crystal & space group & method & result \\
\hline
K3Bi3TiS8 & R-3m & r2SCAN+rVV10 & electron DOS mass mde 8.0 mₑ; CB effective density of states at 300 K 5.7e+20 cm^-3; ΔE to next CB 0.01 eV; effective hole mass 0.80 mₑ; hole DOS mass mdh 8.2 mₑ; effective density of states at the valence band edge at 300 K 5.9e+20 cm^-3 \\
BiNa4S8Tb3 & R-3m & r2SCAN & electron DOS mass mde 1.1 mₑ; CB effective density of states at 300 K 3e+19 cm^-3; ΔE to next CB 0.00 eV; effective hole mass 1.3 mₑ; hole DOS mass mdh 5.4 mₑ; effective density of states at the valence band edge at 300 K 3.1e+20 cm^-3 \\
B2CuO16S4 & P-1 & r2SCAN & electron DOS mass mde 19 mₑ; CB effective density of states at 300 K 2.1e+21 cm^-3; ΔE to next CB (same spin) 4.70 eV; exchange splitting between the conduction band minima of the two spin channels 4.66 eV; effective hole mass 17 mₑ; hole DOS mass mdh 8.9 mₑ \\
Al2Ge2O8Sr & C2/c & r2SCAN & electron DOS mass mde 0.45 mₑ; CB effective density of states at 300 K 7.6e+18 cm^-3; ΔE to next CB 1.62 eV; effective hole mass 8.7 mₑ; hole DOS mass mdh 13 mₑ; effective density of states at the valence band edge at 300 K 1.2e+21 cm^-3 \\
C11H6ClMnO4S & P-1 & r2SCAN+rVV10 & electron DOS mass mde 9.1 mₑ; CB effective density of states at 300 K 6.9e+20 cm^-3; ΔE to next CB 0.35 eV; hole DOS mass mdh 19 mₑ; effective density of states at the valence band edge at 300 K 2.1e+21 cm^-3; ΔE(VB1–VB2) 0.02 eV \\
GaMn2O6Zn & P1 & r2SCAN+U & electron DOS mass mde 1.1 mₑ; CB effective density of states at 300 K 3e+19 cm^-3; ΔE to next CB (same spin) 1.18 eV; exchange splitting between the conduction band minima of the two spin channels 2.00 eV; effective hole mass 1.1 mₑ; hole DOS mass mdh 0.91 mₑ \\
N4Na2O12Pd & P21/c & r2SCAN & electron DOS mass mde 23 mₑ; CB effective density of states at 300 K 2.7e+21 cm^-3; ΔE to next CB 0.00 eV; hole DOS mass mdh 33 mₑ; effective density of states at the valence band edge at 300 K 4.7e+21 cm^-3; ΔE(VB1–VB2) 0.00 eV \\
RbSe4Tl2V & I-42m & r2SCAN+rVV10 & electron DOS mass mde 6.0 mₑ; CB effective density of states at 300 K 3.7e+20 cm^-3; ΔE to next CB 0.00 eV; effective hole mass 0.79 mₑ; hole DOS mass mdh 1.7 mₑ; effective density of states at the valence band edge at 300 K 5.5e+19 cm^-3 \\
Br5CaGeNa & C2/c & r2SCAN+rVV10 & electron DOS mass mde 2.5 mₑ; CB effective density of states at 300 K 9.8e+19 cm^-3; ΔE to next CB 0.05 eV; effective hole mass 1.2 mₑ; hole DOS mass mdh 4.5 mₑ; effective density of states at the valence band edge at 300 K 2.4e+20 cm^-3 \\
AgPSe4Tl2 & I-4 & r2SCAN+rVV10 & electron DOS mass mde 0.93 mₑ; CB effective density of states at 300 K 2.3e+19 cm^-3; ΔE to next CB 0.76 eV; effective hole mass 0.56 mₑ; hole DOS mass mdh 0.87 mₑ; effective density of states at the valence band edge at 300 K 2e+19 cm^-3 \\
KPaI6 & C2/m & r2SCAN+rVV10 & electron DOS mass mde 29 mₑ; CB effective density of states at 300 K 4e+21 cm^-3; ΔE to next CB 0.12 eV; effective hole mass 1.3 mₑ; in-plane hole effective mass m*h,∥ 2.1 mₑ; hole DOS mass mdh 1.5 mₑ \\
As2CaNiO7 & P21/c & r2SCAN+U & electron DOS mass mde 0.58 mₑ; CB effective density of states at 300 K 1.1e+19 cm^-3; ΔE to next CB (same spin) 0.26 eV; effective hole mass 26 mₑ; hole DOS mass mdh 20 mₑ; effective density of states at the valence band edge at 300 K 2.3e+21 cm^-3 \\
Cl5CsMgZn & C2/c & r2SCAN+rVV10 & electron DOS mass mde 0.43 mₑ; CB effective density of states at 300 K 7.1e+18 cm^-3; ΔE to next CB 0.76 eV; effective hole mass 4.6 mₑ; hole DOS mass mdh 6.6 mₑ; effective density of states at the valence band edge at 300 K 4.3e+20 cm^-3 \\
Rb3MnSc3S8 & R-3m & r2SCAN+rVV10 & electron DOS mass mde 1.4 mₑ; CB effective density of states at 300 K 4.1e+19 cm^-3; ΔE to next CB (same spin) 0.27 eV; effective hole mass 0.79 mₑ; hole DOS mass mdh 2.0 mₑ; effective density of states at the valence band edge at 300 K 6.9e+19 cm^-3 \\
C16H12BrNO2 & P-1 & r2SCAN+rVV10 & electron DOS mass mde 3.8 mₑ; CB effective density of states at 300 K 1.8e+20 cm^-3; ΔE to next CB 0.04 eV; effective hole mass 16 mₑ; hole DOS mass mdh 13 mₑ; effective density of states at the valence band edge at 300 K 1.2e+21 cm^-3 \\
CrFe3Li3O8 & C2/m & r2SCAN+U & electron DOS mass mde 4.3 mₑ; CB effective density of states at 300 K 2.2e+20 cm^-3; ΔE to next CB (same spin) 1.21 eV; exchange splitting between the conduction band minima of the two spin channels 1.22 eV; effective hole mass 1.7 mₑ; hole DOS mass mdh 2.3 mₑ \\
Co3MgNiO8 & R-3m & r2SCAN+U & electron DOS mass mde 1.6 mₑ; CB effective density of states at 300 K 5.2e+19 cm^-3; ΔE to next CB (same spin) 0.17 eV; exchange splitting between the conduction band minima of the two spin channels 0.14 eV; effective hole mass 2.9 mₑ; hole DOS mass mdh 4.3 mₑ \\
Cl6FFeNa4 & F-43m & r2SCAN+U+rVV10 & electron DOS mass mde 19 mₑ; CB effective density of states at 300 K 2.1e+21 cm^-3; ΔE to next CB (same spin) 0.00 eV; effective hole mass 9.4 mₑ; hole DOS mass mdh 8.1 mₑ; effective density of states at the valence band edge at 300 K 5.7e+20 cm^-3 \\
CaCm2H8 & Immm & r2SCAN & electron DOS mass mde 1.5 mₑ; CB effective density of states at 300 K 4.7e+19 cm^-3; ΔE to next CB (same spin) 0.13 eV; effective hole mass 0.19 mₑ; hole DOS mass mdh 0.89 mₑ; effective density of states at the valence band edge at 300 K 2.1e+19 cm^-3 \\
KBa2PuO6 & P21/c & r2SCAN & electron DOS mass mde 23 mₑ; CB effective density of states at 300 K 2.7e+21 cm^-3; ΔE to next CB (same spin) 0.00 eV; exchange splitting between the conduction band minima of the two spin channels 0.14 eV; effective hole mass 7.6 mₑ; hole DOS mass mdh 8.3 mₑ \\
NdPuRb2Te4 & P2/m & r2SCAN+rVV10 & electron DOS mass mde 12 mₑ; CB effective density of states at 300 K 1.1e+21 cm^-3; ΔE to next CB (same spin) 0.00 eV; effective hole mass 1.9 mₑ; hole DOS mass mdh 1.8 mₑ; effective density of states at the valence band edge at 300 K 5.8e+19 cm^-3 \\
MgO6SnTl2 & R3 & r2SCAN & electron DOS mass mde 0.21 mₑ; CB effective density of states at 300 K 2.4e+18 cm^-3; ΔE to next CB 2.51 eV; effective hole mass 3.2 mₑ; hole DOS mass mdh 6.1 mₑ; effective density of states at the valence band edge at 300 K 3.7e+20 cm^-3 \\
F2Ga2O4Si & Pnma & r2SCAN & electron DOS mass mde 0.41 mₑ; CB effective density of states at 300 K 6.5e+18 cm^-3; ΔE to next CB 1.93 eV; effective hole mass 3.0 mₑ; hole DOS mass mdh 3.4 mₑ; effective density of states at the valence band edge at 300 K 1.6e+20 cm^-3 \\
γ-triphosphorus pentanitride & Imm2 & r2SCAN & electron DOS mass mde 2.5 mₑ; CB effective density of states at 300 K 1e+20 cm^-3; ΔE to next CB 1.01 eV; effective hole mass 1.1 mₑ; hole DOS mass mdh 3.5 mₑ; effective density of states at the valence band edge at 300 K 1.7e+20 cm^-3 \\